Computed values

| crystal | symmetry | case | theory | density of states N(E) averaged over approximately EF ± 0.2 eV [states/eV per atom] |
|---|---|---|---|---|
| (010)-oriented IrPtGeSi surface | Pmc21 | 18.2 Å slab | DFT (PBEsol) | 0.187 |